Task: estimate the r2SCAN+rVV10 result for Ag2BeSnSe4 (I-4).
Answer: pressure derivative of the band gap 34.7 meV/GPa, calculated band gap volume deformation potential -2.06 eV, calculated dE_g^dir/d ln V -2.06 eV and bulk modulus 59.3 GPa

Q: What does r2SCAN+U give for MgNiGe₂O₆ (C2/c, monoclinic)?
A: The pressure derivative of the band gap is 4.3 meV/GPa, the calculated band gap volume deformation potential is -0.52 eV, the calculated dE_g^dir/d ln V is -0.50 eV, the relative change in magnetic moment per unit volumetric strain, (dM/M)/(dV/V) is 0.01 and the bulk modulus is 121 GPa.

Q: What does r2SCAN+rVV10 give for C9H7ClF3NO4S (P-1)?
A: The pressure derivative of the band gap is -172 meV/GPa, the calculated band gap volume deformation potential is 2.03 eV, the calculated dE_g^dir/d ln V is 2.03 eV and the bulk modulus is 11.8 GPa.

Task: estimate the r²SCAN result for Hf₂ON₂ (P1, triclinic).
Answer: pressure derivative of the band gap -5.6 meV/GPa, calculated band gap volume deformation potential 1.26 eV, calculated dE_g^dir/d ln V 1.00 eV and bulk modulus 225 GPa

Q: What does r²SCAN give for Sr₃Sc₂(SeO₃)₆ (R3̄c, rhombohedral)?
A: The pressure derivative of the band gap is -21.2 meV/GPa, the calculated band gap volume deformation potential is 0.95 eV, the calculated dE_g^dir/d ln V is 0.62 eV and the bulk modulus is 44.9 GPa.

Q: What does r²SCAN give for Ca2MgTeO6 (C2/m)?
A: The pressure derivative of the band gap is 61.7 meV/GPa, the calculated band gap volume deformation potential is -8.51 eV, the calculated dE_g^dir/d ln V is -8.17 eV and the bulk modulus is 138 GPa.

Q: What does r2SCAN+rVV10 give for RbY2InSe4 (P-6m2)?
A: The pressure derivative of the band gap is -114 meV/GPa, the calculated band gap volume deformation potential is 4.78 eV, the calculated dE_g^dir/d ln V is 4.58 eV and the bulk modulus is 42.1 GPa.

Task: estimate the r2SCAN+U result for Ta3W(PO4)6 (R3).
Answer: pressure derivative of the band gap 19.8 meV/GPa, calculated band gap volume deformation potential -1.26 eV, calculated dE_g^dir/d ln V -1.19 eV, relative change in magnetic moment per unit volumetric strain, (dM/M)/(dV/V) -0.01 and bulk modulus 63.4 GPa

Q: What does r²SCAN give for Ga₂SeS₂ (Cc, monoclinic)?
A: The pressure derivative of the band gap is 70.3 meV/GPa, the calculated band gap volume deformation potential is -2.51 eV, the calculated dE_g^dir/d ln V is -2.51 eV and the bulk modulus is 35.7 GPa.

Task: estimate the r2SCAN+rVV10 result for BaTe₂ (C2/m, monoclinic).
Answer: pressure derivative of the band gap -22.4 meV/GPa, calculated band gap volume deformation potential 0.42 eV, calculated dE_g^dir/d ln V 2.45 eV and bulk modulus 18.8 GPa

Q: What does r2SCAN+rVV10 give for WMo₂Te₂Se₄ (P3m1, trigonal)?
A: The pressure derivative of the band gap is 19.2 meV/GPa, the calculated band gap volume deformation potential is -0.64 eV, the calculated dE_g^dir/d ln V is -1.79 eV and the bulk modulus is 33.3 GPa.

Task: estimate the r²SCAN result for AgPdP2O7 (C2).
Answer: pressure derivative of the band gap -0.3 meV/GPa, calculated band gap volume deformation potential 0.03 eV, calculated dE_g^dir/d ln V -0.23 eV, relative change in magnetic moment per unit volumetric strain, (dM/M)/(dV/V) 0.64 and bulk modulus 111 GPa